Simulation summary

With PBEsol, we obtain for TiRuIr2O8 in Cmm2 (+1.6% uniaxial strain along [010], other dimensions held) a density of states within about 0.4 eV of the Fermi energy of 0.493 states/eV per atom.
With PBE, we obtain for the mercury cobalt oxide HgCo5O6 in P3m1, No. 156 (8 GPa) a density of states within about 0.4 eV of the Fermi energy of 0.961 states/eV per atom, a spin polarization near the Fermi level of -29.18 % and a max. atomic spin moment ms of 2.233 μ_B.
With r2SCAN+rVV10, we obtain for Ti3Mo5N8 in Pmm2 (+3% uniaxial strain along [001], other dimensions held) a density of states within about 0.4 eV of the Fermi energy of 0.326 states/eV per atom.
Experimentally, MnSb (P63/mmc) has an ordered moment of 3.3 μB (powder, for Mn, 293 K, form factor extrapolated to H = 0, neutron diffraction). Calculations on hexagonal MnSb (ferromagnetic configuration) with AM05 yield a density of states within about 0.4 eV of the Fermi energy of 0.732 states/eV per atom, a spin polarization near the Fermi level of -19.90 % and a max. atomic spin moment ms of 3.092 μ_B.